Computed values

Crystal  Case  Functional  Remark  Result
a-Si<sub>3</sub>N<sub>4</sub> with an areal density of 4.3 per nm² for NH<sub>2</sub> and 4.3 per nm² for NH  reaction [C5H7O2]* + Mo(PhEt)2 → [C5H7O2]Mo(PhEt)* + PhEt (Mo(PhEt)2 = bis(ethylbenzene)molybdenum) at a full inhibitor layer of acetylacetone (enol) (bound by Hacac + NH2* → C5H7O2* + NH3; 3.4 per nm²), less one molecule per cell,, cell footprint 1.16 nm², gas pressure set to 10 Pa  transition-state theory on optB88-vdW//r²SCAN+rVV10  not checked against measurements; crowded by its periodic images; from a constrained structure, not a true saddle; its edge-sharing tetrahedra may be unusually reactive; one patch of a glass that a learned potential made; the slab has a lower form; the top may be a constrained point on the way into the layer; with estimated vibrations  Arrhenius activation energy for reaction from the adsorbed state (250 °C) 1.37 eV; log10 of the forward rate constant from the adsorbed state (s⁻¹) at 250 °C -1.7
fully H-covered 4H-SiC(0001) with one adatom on each top Si site  reaction Si-H* + Hf(NMe2)4 → Si-Hf(NMe2)3* + HNMe2 (Hf(NMe2)4 = tetrakis(dimethylamido)hafnium), cell footprint 0.98 nm², gas pressure set to 10 Pa  transition-state theory on ωB97M-V//r²SCAN+rVV10  r2SCAN+rVV10 missed its lab check on sticking probabilities; from a constrained structure, not a true saddle; on the hexagonally stacked one of this polytype's two terraces; with estimated vibrations  Arrhenius activation energy for reaction from the adsorbed state (250 °C) 0.89 eV; log10 of the forward rate constant from the adsorbed state (s⁻¹) at 250 °C 1.3; decadic logarithm of the reaction probability per incident molecule at 250 °C -11.6
amorphous HfO<sub>2</sub> with 6.7 OH/nm²  reaction [C5H7O2]* + Hf(MeCp)2Me(OMe) → Me* + [C5H7O2]Hf(MeCp)2(OMe)* (Hf(MeCp)2Me(OMe) = methoxo(methyl)bis(methylcyclopentadienyl)hafnium) at a full inhibitor layer of acetylacetone (enol) (bound by Hacac + OH* → C5H7O2* + H2O; 3.3 per nm²), cell footprint 1.19 nm², gas pressure set to 10 Pa  transition-state theory on optB88-vdW//r²SCAN+rVV10  not checked against measurements; an unconfirmed saddle; one patch of a glass that a learned potential made; with estimated vibrations  Arrhenius activation energy for reaction from the adsorbed state (250 °C) 2.10 eV; log10 of the forward rate constant from the adsorbed state (s⁻¹) at 250 °C -9.4; log10 of the forward rate per site in s⁻¹ at 250 °C, ignoring the reverse reaction -15.5
Cl-capped silicon (100)-(2×1) surface, one Cl on each atom of the dimers  reaction Cl* + SiHCl3 → H* + SiCl4, cell footprint 1.18 nm², gas pressure set to 10 Pa  transition-state theory on optB88-vdW//r²SCAN+rVV10  r2SCAN+rVV10 missed its lab check on sticking probabilities  Arrhenius activation energy for reaction from the adsorbed state (250 °C) 1.87 eV; log10 of the forward rate constant from the adsorbed state (s⁻¹) at 250 °C -6.6; common logarithm of the rate coefficient for the reverse process (per second) at 250 °C -6.1; decadic logarithm of the reaction probability per incident molecule at 250 °C -19.8
clean Ru(0001) surface  reaction Hf(OtBu)4 → C16H35HfO4* + H* (by C-H scission; Hf(OtBu)4 = tetrakis(tert-butoxo)hafnium) at a full inhibitor layer of (dimethylamino)trimethylsilane (bound by SiMe3(NMe2) → SiC5H14N* + ½ H2; 1.9 per nm²), less one molecule per cell,, cell footprint 1.57 nm², gas pressure set to 10 Pa  transition-state theory on r²SCAN+rVV10  not checked against measurements; an unconfirmed saddle; the inhibitors move aside, over an unknown barrier; with estimated vibrations  Arrhenius activation energy for reaction from the adsorbed state (250 °C) 0.34 eV; base-10 logarithm of the Arrhenius A factor for reaction from the adsorbed precursor state in s⁻¹ at 250 °C 11.4; log10 of the forward rate constant from the adsorbed state (s⁻¹) at 250 °C 8.1; common logarithm of the rate coefficient for the reverse process (per second) at 250 °C 4.9; decadic logarithm of the reaction probability per incident molecule at 250 °C -1.9
clean W(110) surface  reaction HfCp(NMe2)3 → C11H22HfN3* + H* (by C-H scission; HfCp(NMe2)3 = (cyclopentadienyl)tris(dimethylamido)hafnium) at a full inhibitor layer of 3-hexyne (bound by hexyne → C6H9* + ½ H2; 3.4 per nm²), less one molecule per cell,, cell footprint 1.48 nm², gas pressure set to 10 Pa  transition-state theory on rev-vdW-DF2//r²SCAN+rVV10  not checked against measurements; with estimated vibrations  Arrhenius activation energy for reaction from the adsorbed state (250 °C) 1.13 eV; log10 of the forward rate constant from the adsorbed state (s⁻¹) at 250 °C 2.3; common logarithm of the rate coefficient for the reverse process (per second) at 250 °C 8.2; decadic logarithm of the reaction probability per incident molecule at 250 °C -11.0
amorphous SiO<sub>2</sub> with 4.1 OH/nm²  reaction O-H* + Hf(MeCp)2Me(OMe) → O-Hf(MeCp)2Me* + MeOH (Hf(MeCp)2Me(OMe) = methoxo(methyl)bis(methylcyclopentadienyl)hafnium) at a full inhibitor layer of bis(dimethylamino)dimethylsilane (bound by SiMe2(NMe2)2 + H* → SiC4H12N* + C2H7N; 2.1 per nm²), less one molecule per cell,, cell footprint 1.45 nm², gas pressure set to 10 Pa  transition-state theory on HSE06-D3(BJ)//r²SCAN+rVV10  not checked against measurements; one patch of a glass that a learned potential made; the reference layer relaxed to a lower form; the slab has a lower form; with estimated vibrations  Arrhenius activation energy for reaction from the adsorbed state (250 °C) 0.73 eV; log10 of the forward rate constant from the adsorbed state (s⁻¹) at 250 °C 4.1; common logarithm of the rate coefficient for the reverse process (per second) at 250 °C 11.6; decadic logarithm of the reaction probability per incident molecule at 250 °C -5.8
clean Mo(110) surface  reaction MoO2Br2 → MoO2Br* + Br* at a full inhibitor layer of acetic acid (bound by AcOH → C2H3O* + O* + ½ H2; 3.9 per nm²), cell footprint 1.54 nm², gas pressure set to 10 Pa  transition-state theory on r²SCAN+rVV10  not checked against measurements; an unconfirmed saddle; with estimated vibrations  Arrhenius activation energy for reaction from the adsorbed state (400 °C) 0.14 eV; base-10 logarithm of the Arrhenius A factor for reaction from the adsorbed precursor state in s⁻¹ at 400 °C 13.2; log10 of the forward rate constant from the adsorbed state (s⁻¹) at 400 °C 12.2; common logarithm of the rate coefficient for the reverse process (per second) at 400 °C 11.4; log10 of the forward rate per site in s⁻¹ at 400 °C, ignoring the reverse reaction 4.1
clean TiN(100) surface  reaction WCl5 → WCl4* + Cl* at a full inhibitor layer of acetylacetone (enol) (bound by Hacac → C5H7O2* + ½ H2; 3.4 per nm²), less one molecule per cell,, cell footprint 1.78 nm², gas pressure set to 10 Pa  transition-state theory on rev-vdW-DF2//r²SCAN+rVV10  not checked against measurements; from a constrained structure, not a true saddle; with estimated vibrations  Arrhenius activation energy for reaction from the adsorbed state (400 °C) 0.08 eV; log10 of the forward rate constant from the adsorbed state (s⁻¹) at 400 °C 12.6; decadic logarithm of the reaction probability per incident molecule at 400 °C 0.0
OH-covered Cu<sub>2</sub>O(100) (5.6 bridging OH per nm²), a model for native Cu oxide  reaction O-H* + WF6 → O-WF5* + HF, cell footprint 1.43 nm², gas pressure set to 10 Pa  transition-state theory on optB88-vdW//r²SCAN+rVV10  r2SCAN+rVV10 missed its lab check on sticking probabilities  Arrhenius activation energy for reaction from the adsorbed state (250 °C) 0.52 eV; log10 of the forward rate constant from the adsorbed state (s⁻¹) at 250 °C 7.9; common logarithm of the rate coefficient for the reverse process (per second) at 250 °C -0.9; decadic logarithm of the reaction probability per incident molecule at 250 °C -4.1
AlN(0001), with NH2 on three in four of the top Al atoms and NH3 on the rest  reaction Ru(C6H6)(chd) → Ru(C6H6)* + chd (Ru(C6H6)(chd) = (benzene)(1,3-cyclohexadiene)ruthenium), 1.00 nm² cell, gas at 10 Pa  transition-state theory on HSE06-D3(BJ)//r²SCAN+rVV10  r2SCAN+rVV10 missed its lab check on sticking probabilities; a lower path may exist; a spin crossing wasn't calculated; the path was followed in a higher electronic state; the polar slab has an unscreened field  Arrhenius activation energy for reaction from the adsorbed state (250 °C) 2.58 eV; log10 of the forward rate constant from the adsorbed state (s⁻¹) at 250 °C -10.3; common logarithm of the rate coefficient for the reverse process (per second) at 250 °C 7.7; decadic logarithm of the reaction probability per incident molecule at 250 °C -22.2
hydroxylated m-ZrO<sub>2</sub>(-111) with 4.5 bridging OH/nm²  reaction O-H* + Hf(MeCp)2Me2 → O-Hf(MeCp)2Me* + CH4 (Hf(MeCp)2Me2 = dimethylbis(methylcyclopentadienyl)hafnium), cell footprint 1.33 nm², gas pressure set to 10 Pa  transition-state theory on HSE06-D3(BJ)//r²SCAN+rVV10  r2SCAN+rVV10 missed its lab check on sticking probabilities; a lower path may exist  Arrhenius activation energy for reaction from the adsorbed state (250 °C) 0.36 eV; log10 of the forward rate constant from the adsorbed state (s⁻¹) at 250 °C 8.2; common logarithm of the rate coefficient for the reverse process (per second) at 250 °C -9.3; decadic logarithm of the reaction probability per incident molecule at 250 °C 0.0
clean Cu(111) surface  reaction RuO4 → RuO4* (between the inhibitors) at a full inhibitor layer of 1,2,4-triazole (bound by triazole → C2H2N3* + ½ H2; 5.4 per nm²), cell footprint 1.48 nm², gas pressure set to 10 Pa  transition-state theory on rev-vdW-DF2//r²SCAN+rVV10  not checked against measurements; from a constrained structure, not a true saddle; the inhibitors move aside, over an unknown barrier; the top may be a constrained point on the way into the layer; with estimated vibrations  Arrhenius activation energy for reaction from the adsorbed state (250 °C) 0.49 eV; log10 of the forward rate constant from the adsorbed state (s⁻¹) at 250 °C 7.4; decadic logarithm of the reaction probability per incident molecule at 250 °C -5.6
amorphous Al<sub>2</sub>O<sub>3</sub> with 7.2 OH/nm²  reaction B2H6 → B2H6* (in which its B-H bond parts), cell footprint 1.11 nm², gas pressure set to 10 Pa  transition-state theory on HSE06-D3(BJ)//r²SCAN+rVV10  r2SCAN+rVV10 missed its lab check on sticking probabilities; includes a surface proton's move; one patch of a glass that a learned potential made; the slab has a lower form; with estimated vibrations  Arrhenius activation energy for reaction from the adsorbed state (250 °C) 0.45 eV; log10 of the forward rate constant from the adsorbed state (s⁻¹) at 250 °C 7.6; log10 of the forward rate per site in s⁻¹ at 250 °C, ignoring the reverse reaction 1.5
amorphous TiO2 with 4.1 OH per nm²  reaction [C4H9O3P]H* + MoCl5 → [C4H9O3P]MoCl4* + HCl at a full inhibitor layer of butylphosphonic acid (bound by BuPO3H2 + OH* → PC4H10O3* + H2O; 3.4 per nm²), 1.46 nm² cell, gas at 10 Pa  transition-state theory on rev-vdW-DF2//r²SCAN+rVV10  not checked against measurements; from a constrained structure, not a true saddle; one patch of a glass that a learned potential made; the products lie above the transition state; with estimated vibrations  Arrhenius activation energy for reaction from the adsorbed state (400 °C) 0.47 eV; log10 of the forward rate constant from the adsorbed state (s⁻¹) at 400 °C 7.7; decadic logarithm of the reaction probability per incident molecule at 400 °C -5.1
model native oxide of W: a-WO<sub>3</sub>, 4.1 OH nm⁻²  reaction MoCl5 → MoCl4* + Cl* at a full inhibitor layer of (dimethylamino)trimethylsilane (bound by SiMe3(NMe2) + H* → SiC3H9* + C2H7N; 2.7 per nm²), less one molecule per cell,, cell footprint 1.46 nm², gas pressure set to 10 Pa  transition-state theory on optB88-vdW//r²SCAN+rVV10  not checked against measurements; from a constrained structure, not a true saddle; one patch of a glass that a learned potential made; with estimated vibrations  Arrhenius activation energy for reaction from the adsorbed state (400 °C) 0.36 eV; log10 of the forward rate constant from the adsorbed state (s⁻¹) at 400 °C 10.5; common logarithm of the rate coefficient for the reverse process (per second) at 400 °C 10.2; log10 of the forward rate per site in s⁻¹ at 400 °C, ignoring the reverse reaction 3.8
clean NiAl(110) surface  reaction Hf(NMe2)4 → C8H23HfN4* + H* (by C-H scission; Hf(NMe2)4 = tetrakis(dimethylamido)hafnium) at a full inhibitor layer of aniline (bound by aniline → C6H6N* + ½ H2; 4.3 per nm²), less one molecule per cell,, cell footprint 0.92 nm², gas pressure set to 10 Pa  transition-state theory on r²SCAN+rVV10  not checked against measurements; crowded by its periodic images; with estimated vibrations  Arrhenius activation energy for reaction from the adsorbed state (250 °C) 1.33 eV; base-10 logarithm of the Arrhenius A factor for reaction from the adsorbed precursor state in s⁻¹ at 250 °C 8.6; log10 of the forward rate constant from the adsorbed state (s⁻¹) at 250 °C -4.2